Computed values

Compound & Space group & Theory & Remark & Result \\
\hline
K3MoO4 & Pmn21 & HSE06 & - & largest sphere-integrated Mo moment magnitude 0.40 μB \\
SnYLa2N & #123 & r2SCAN+rVV10 & - & L* (CIELAB colour) 69; colour parameter a* -1; CIE 1976 b* coordinate -4; C* (CIELAB color) 4 \\
DyAsSe & #62 & r²SCAN & - & Dy 5d projected DOS at the Fermi level (states/eV per Dy atom) 0.001; As 4s projected DOS at the Fermi level (states/eV per As atom) 0.002; As 4p projected DOS at the Fermi level (states/eV per As atom) 0.009; Se 4p projected DOS at the Fermi level (states/eV per Se atom) 0.001 \\
Zn4RhBa & #51 & r²SCAN & - & first-neighbor distance r(Rh–Zn) 2.46 angstrom; dNN(Zn–Zn) 2.65 angstrom; first-neighbor distance r(Ba–Rh) 3.07 angstrom \\
Y4CaS4 & #12 & r²SCAN & - & imaginary dielectric function ε2 (interband only) at 0.5 eV 39; imaginary dielectric function ε2 (interband only) at 0.75 eV 35; imaginary dielectric function ε2 (interband only) at 1 eV 19; imaginary dielectric function ε2 (interband only) at 1.25 eV 19; imaginary dielectric function ε2 (interband only) at 1.5 eV 17; imaginary dielectric function ε2 (interband only) at 2 eV 7.5 \\
Pt2Sr2Ge & #43 & r²SCAN & - & bare conduction-electron plasma energy Ep 2.35 eV; lowest bare plasma energy over all polarisations 1.41 eV; energy of the lowest plasmon mode 11.71 eV; localized surface plasmon resonance quality factor −ε1/ε2 at 633 nm 0.23; αs (opaque sample) 47 %; visible light transmittance of a 10 nm film 36 % \\
SrMn2PN2 & P21 & r²SCAN & - & formation energy from the elements -0.6 eV/atom \\
TlHF3 & #15 & r²SCAN & - & average electron effective mass 2.10 mₑ \\
δ-VO5P & - & r²SCAN & - & ΔE(VB1–VB2) 0.00 eV \\
Zr2MnIr4Si3 & P-4m2 & r²SCAN & - & average Bader volume per Zr atom 14.1 Å³; average Bader volume per Mn atom 10.5 Å³; average Bader volume per Ir atom 22.9 Å³; average Bader volume per Si atom 9.4 Å³ \\
Pu2PaNa3Te6 & #12 & r2SCAN+rVV10 & - & formation energy from the elements -1.3 eV/atom \\
Al5CoTa & #123 & r²SCAN & - & imaginary dielectric function ε2 (interband only) at 3 eV 13; imaginary dielectric function ε2 (interband only) at 5 eV 14 \\
alpha-CuNaPO4 & - & r2SCAN+U & - & calculated lowest direct bandgap 2.38 eV \\
Sn9La2Ca & #123 & r²SCAN & - & formation energy from the elements -0.5 eV/atom \\
TiMo3 & P21/m & r²SCAN & - & titanium electric field gradient (Vzz) -0.50 ×10²¹ V/m²; EFG asymmetry parameter η at the Ti site 0.27; magnitude of CQ(Ti) 2.99 MHz; highest ν_NQR(Ti) 0.636 MHz \\
In4YCa3 & #123 & r²SCAN & - & Y 4d PDOS per atom integrated over occupied states 2.1; EF-referenced center of mass of the occupied Y 4d partial DOS -1.98 eV; In 5s PDOS per atom integrated over occupied states 1.5; EF-referenced center of mass of the occupied In 5s partial DOS -5.44 eV; In 5p PDOS per atom integrated over occupied states 2.6; EF-referenced center of mass of the occupied In 5p partial DOS -1.73 eV \\
Ru4Y3Ge13 & #223 & r²SCAN & - & shear modulus μ 62.5 GPa; modulus of elasticity in tension 160 GPa; Poisson's ratio 0.28; ρ_calc 7.37 g/cm³; inverse volume compressibility 120 GPa; universal anisotropy factor AU 0.04 \\
In2Ba3Ge2 & #71 & r²SCAN & - & C_abs/V of a small sphere in water (400–700 nm) 13 μm²/μm³; C_abs/V of a small sphere in water (700–1350 nm) 4.5 μm²/μm³ \\
C30H22Cl4CuN8O4 & #2 & r2SCAN+rVV10 & - & calculated lowest direct bandgap 1.41 eV \\
Li2ZnGe & P63/mmc & r²SCAN & metallic, and in good metals electrons carry most of the heat & bulk modulus divided by modulus of rigidity 1.12; P-wave velocity VP 5.14 km s⁻¹; shear wave velocity 3.28 km s⁻¹; Debye velocity 3.61 km s⁻¹; TD 425 K; minimum lattice thermal conductivity 1.0 W/mK \\
Al20Cr2Pr & #227 & r²SCAN & metallic, and in good metals electrons carry most of the heat & bulk modulus divided by modulus of rigidity 1.57; P-wave velocity VP 6.95 km s⁻¹; shear wave velocity 4.08 km s⁻¹; Debye velocity 4.52 km s⁻¹; TD 531 K; minimum lattice thermal conductivity 1.3 W/mK \\
Al9Ir3Sc2 & #15 & r²SCAN & - & first-neighbor distance r(Ir–Al) 2.49 angstrom; first-neighbor distance r(Sc–Al) 2.94 angstrom \\
Ti2Ge & #189 & r²SCAN & - & imaginary dielectric function ε2 (interband only) at 3 eV 19; imaginary dielectric function ε2 (interband only) at 5 eV 11 \\
Ga34Cu10Ta7 & #65 & r²SCAN & - & Ga 4p PDOS per atom integrated over occupied states 2.1; EF-referenced center of mass of the occupied Ga 4p partial DOS -4.08 eV \\